Simulation summary

When a selenium–sulfur defect pair (Se(Si)–S(Si)) in diamond cubic elemental silicon (charge +1, spin 1/2, about C3v symmetry, nucleus: Si with 4 Si at 2.35 to 2.36 Å, 4.62 Å from the atom with the most spin, mean of 3 alike) is calculated with PBEsol on HSE06 geometries (remark: probably depends on the cell's size; sensitive to the k-mesh; the isotropic part lacks core polarization), the ²⁹Si isotropic hf coupling (A_xx + A_yy + A_zz)/3 is -13.1 MHz and the axial component b of the ²⁹Si hyperfine tensor (A∥ = a + 2b) is -0.28 MHz.
When Si₂H₆ adsorbed on fluorinated rutile SnO₂(110) with 4.7 terminal and 4.7 bridging F per nm² (coverage 0.78 × 10¹⁴ cm⁻², molecular state) is calculated with r²SCAN+rVV10 (remark: the gap nearly closes, so it's sensitive to the cell and method; at best metastable, as a reacted form is lower in r2SCAN+rVV10; some Bader basins are ill defined), the net charge of the adsorbed species by Bader partitioning is 0.12 e.
When the reaction AlCl3* + pyridine(g) → AlCl3(py)* (py = pyridine) at a top Al atom (originally bonded to 3 O) on amorphous Al₂O₃ at zero adsorbate coverage (1.11 nm² slab cell) is calculated with HSE06-D3(BJ)//r²SCAN+rVV10 (remark: not checked against measurements; a state may be metastable; one patch of a glass that a learned potential made), the reaction energy of the ligand's uptake is -1.13 eV.
When an In atom (bonded to 6 O at 2.10 to 2.50 Å) in amorphous In-Ga-Zn-O (In:Ga:Zn = 10:1:1) (pristine structure from quench run 5) is calculated with r²SCAN with semicore states (remark: such values missed their lab check, which had only other elements; a learned potential made the glass), the ¹¹⁵In nuclear quadrupole coupling constant (C_Q) is -236 MHz.
When cobalt on the hafnium site (Co(Hf)) in polar orthorhombic hafnium(IV) oxide (space group Pca2₁) (Δμ_i = 0 for all elements, relative to the elemental phases) is calculated with HSE06 hybrid DFT (remark: a hybrid suits this metal reservoir poorly; not checked against measurements), the E_form (E_F at midgap) is 6.64 eV, the q minimizing the formation energy E_f(q) at E_F = E_g/2 above the VBM is -2 e, the formation energy at the VBM for charge state +2 is 7.85 eV, the formation energy at the VBM for charge state -1 is 10.70 eV, the formation energy at the VBM for charge state -2 is 12.74 eV and the formation energy at the VBM for charge state -3 is 18.45 eV.
When two-step (AB) thermal ALD of Ir on single-crystal Ir(100), A = IrF₆, B = B₂H₆ (doses: 10 Pa for 2 s then 100 Pa for 10 s, with 5 s purges) is calculated with a mean-field microkinetic model on rev-vdW-DF2 (worse than guessing on published processes) (remark: this model missed its lab check; saturation is unsure, as dense layers rebuild the surface; rests on which adsorbates are assumed to crowd each other; the precursor may go on decomposing, so the real window may end far lower; the film may be impure; by-products leave only because the model's crowding weakens their binding), the ALD window start temperature (temperature scan 50 to 400 °C) is 275 °C and the upper edge of the ALD window within the scanned range of 50 to 400 °C is 400 °C.
We ran PBEsol ΔSCF on r²SCAN+rVV10 geometries on an O atom (bonded to H and O, and to Ti of the surface) of intact adsorbed H2O2 on anatase TiO₂(001) hydroxylated to 4.7 terminal OH groups/nm² (adsorbate coverage of 0.78 per nm²) (remark: the real surface's full reconstruction is left out; less sure, as electrons probably drifted into a level that the hole pulls down) and found that its binding energy E_b of the oxygen 1s level with respect to the vacuum level of the surface without adsorbates (calibrated to one measured line) is 540.19 eV and its O 1s chemical shift referenced to the substrate's own O 1s line is 4.50 eV.
We ran finite-field PBEsol on those unreacted O-H bonds that were held in place (1 per cell) around the step In-O-H* + HfCl4 → In-O-HfCl3* + HCl (earlier: InMe3 binds at O-H and loses Me as CH4, then H2O replaces the grafted group's Me with OH, releasing CH4 (twice)) on α-cristobalite SiO2(101) with 4.9 single silanols per nm² (1.6 nm² cell) (remark: not checked against measurements; another conformer than in r2SCAN+rVV10; each bond is taken as a local mode) and found that its combined infrared band strength of their stretches prior to the step, for polarisation normal to the surface is 16 km/mol.
We ran r²SCAN molecular dynamics on one impact of a neutral 35 eV Ar atom on NH₂- and NH-containing a-Si₃N₄ in a rearranged atomic configuration (incident along the normal, aimed at a point 0.1 Å from the highest Si atom, on a line that passes 0.60 Å from H 0.7 Å above the top and 0.66 Å from N at the top, slab at 0 K, at the moment of the greatest force on the projectile) (remark: one trajectory, not a mean; a learned potential made the glass) and found that its force F exerted on the projectile is 23.7 eV/Å, its projectile–N nearest-neighbor distance is 1.68 Å and its instantaneous penetration depth of the projectile from the topmost host atom (negative above it) is -1.18 Å.
When CH₂CHCHC(a) → CHCHCHC(a) + H(a) on the Rh(100) facet is calculated with RPBE//rev-vdW-DF2 (remark: not checked against measurements), the reaction energy for separately adsorbed reactants and products is -0.10 eV.
When cubic elemental ruthenium (space group Fm3̄m) ((110) biaxial tension, equal in-plane strains, zero out-of-plane normal stress) is calculated with DFT (PBEsol), the in-plane Cauchy stress (σ_1 + σ_2)/2 under 0.8% biaxial strain is 5.61 GPa and the in-plane Cauchy stress (σ_1 + σ_2)/2 under 2% biaxial strain is 13.3 GPa.
We ran DFT (PBEsol) on in-plane Pt diffusion at the Cu(111)/TiN(111) coincidence interface (N-terminated TiN) (4:3 lattice match, 30° rotation, strains of -2.4% and -2.4% in TiN) (remark: the same calculation in r2SCAN missed its lab check; an idealized interface) and found that its Pt_Cu–V_Cu pair migration barrier along [1̄01] is 1.66 eV and its Pt_Cu–V_Cu pair migration barrier along [12̄1] is 1.66 eV.
We ran r²SCAN+rVV10 on r²SCAN geometries on the recoil ejection of S from the surface of initially bare Mo(100), then modified (added S: 7.6 per nm²) (kick along the outward normal to the S atom, which has 5 S-Mo bonds to the surface and is outermost, 0.79 nm² cell at 0 K) (remark: the same calculation in r2SCAN missed its lab check on differences between elements' cohesive energies) and found that its neutral S removal energy at frozen geometry is 5.76 eV.
When the gas-phase reaction MoO2(acac)2 + C6H5OH → MoO2(OC6H5)(acac) + Hacac (second reactant: a molecular model of a phenolic hydroxyl; surface modeled: an oxidised carbon mask, or a resist; Hacac: acetylacetone (enol), acac: acetylacetonate) is calculated with PW6B95-D3(BJ)//ωB97X-D3(BJ) (remark: not checked against measurements), the enthalpy change of the reaction at 298 K is 20.4 kJ/mol.
When a surface Ta atom (bonded to 6 O; 3.8 Å below the adsorbate-free surface's top heavy atom) beside intact adsorbed HfCl4 on am-Ta₂O₅ with a surface OH concentration of 4.7 per nm² (adsorbate coverage of 0.79 per nm²) is calculated with r²SCAN ΔSCF on r²SCAN+rVV10 geometries (remark: its lab check passed, but had no case like this; one small patch, and a learned potential made the glass; the surface is metastable, as it has a lower form; its calibration, in a metal, may not carry over; less sure for a transition metal in a compound), the binding energy E_b of the tantalum 4f7/2 level with respect to the vacuum level of the surface without adsorbates (calibrated to one measured line) is 30.98 eV.
We ran rev-vdW-DF2 on substitutional defect Nb_Pt in an unsupported 1T-PtS₂ sheet one monolayer thick (remark: its spin or shape changed in this method; such values missed their lab check) and found that its acceptor ionization energy (0/-) is 1.96 eV, its trap depth E_c − E_t (0/-) is -0.20 eV and its absolute (0/-1) transition level (vacuum level = 0) is -4.60 eV.
We ran r²SCAN+rVV10 on the etch step (*Ge)3GeH + N2O(g) → (*Ge)2GeH-O-*Ge + N2(g) (N2O inserting O into the Ge-Ge back bond) on Ge(111), with one H on each top Ge atom (1.25 nm² cell) (remark: its k-points omit Γ, so the gap may be too wide) and found that its vacuum-referenced energy of the slab's lowest unoccupied state after reaction and desorption of any volatile product is -3.30 eV.
When dissolved Os in TiN (space group Fm-3m) (rich limits set by the pure elements or spontaneous vacancies, ignoring other compounds) is calculated with optB86b-vdW on r²SCAN geometries (remark: the same calculation in r2SCAN missed its lab check), the activation energy for Ti-vacancy-mediated diffusion at equilibrium under Ti-rich conditions, referenced to the most stable site is 5.81 eV, the Ti-rich equilibrium activation enthalpy of diffusion via V_N, with its most stable site as the zero of energy is 4.07 eV, the N-rich equilibrium activation enthalpy of diffusion via V_Ti, with its most stable site as the zero of energy is 3.29 eV and the activation energy for N-vacancy-mediated diffusion at equilibrium under N-rich conditions, referenced to the most stable site is 11.62 eV.
When an interstitial carbon atom (Cᵢ) in hexagonal rhenium (space group P6₃/mmc) (P_CH₄ = P_H₂ = 1 bar, solid solution only, compounds not considered) is calculated with r2SCAN meta-GGA (remark: this method missed its lab check on heats of solution), the log10 of the carbon solubility (atoms per host atom) at 100 °C is -9.9 and the log10 of the carbon solubility (atoms per host atom) at 400 °C is -3.3.
When aluminum vacancy near the Al₂O₃/Al₀.₂₅Ga₀.₇₅N(0001) interface (4.1 Å deep in Al₀.₂₅Ga₀.₇₅N from interface 2, the N-polar (0001̄) face of Al₀.₂₅Ga₀.₇₅N in contact with Al₂O₃, 4-fold N coordinated) is calculated with r2SCAN meta-GGA (remark: one site in one model; the same calculation in HSE06 missed its lab check), the effective Hubbard correlation energy U of the defect at charge -1 is 0.48 eV and the effective Hubbard correlation energy U of the defect at charge -2 is 0.43 eV.
We ran PBEsol ΔSCF on r²SCAN geometries on a hydrogen–vacancy defect pair (Hᵢ–V(Ga)) in zinc-blende gallium monophosphide (space group F4̄3m) (charge -2, atom: Ga with 4 P at 2.31 to 2.39 Å, 3.8 Å from the defect) (remark: such values missed their lab check, which had only other elements; one k-point can split like atoms by about 0.3 eV) and found that its Ga 2p core-level binding energy shift from the defect-free crystal is -0.72 eV.
We ran r²SCAN+rVV10//rev-vdW-DF2 on the reaction SiHBr2* → SiBr2* + H* on W(110) (remark: the same calculation in rev-vdW-DF2 missed its lab check; a reactant or product has no intact minimum; further bonds break past the saddle) and found that its forward activation barrier from the adsorbed reactant is 0.12 eV.
We ran r2SCAN meta-GGA on carbon on the lanthanum site (C(La)) in hexagonal lanthanum sesquioxide (space group P3̄m1) (spin-polarized, total moment 3 μB at charge state +4 and 2 μB at charge state +3, not the lowest-energy structure but a metastable one at charge state +3) (remark: it has rearranged away from the named sites; the same atoms are lower as another defect; the spin is unsure; one charge would lose its carrier to a band; such values missed their lab check) and found that its effective phonon energy ħΩ in charge state +4, along the +4/+3 configuration coordinate is 15 meV, its E_rel (q = +3, from the q = +4 geometry) is 0.57 eV, its mean number of phonons emitted (Huang–Rhys factor) on relaxing in charge state +3 from the charge +4 geometry is 17, its effective phonon energy ħΩ in charge state +3, along the +4/+3 configuration coordinate is 22 meV and its emission FWHM at 0 K for electron capture in charge state +4 is 0.37 eV.
We ran binary-encounter-Bethe (BEB) theory on Hartree-Fock orbitals with an ωB97M-V threshold on gaseous Ti(NMe2)3 (name: tris(dimethylamido)titanium) (remark: not checked against measurements) and found that its Maxwellian electron-impact ionization rate coefficient at T_e = 2 eV is 1.2e-15 m³/s and its Maxwellian electron-impact ionization rate coefficient at T_e = 3 eV is 6.8e-15 m³/s.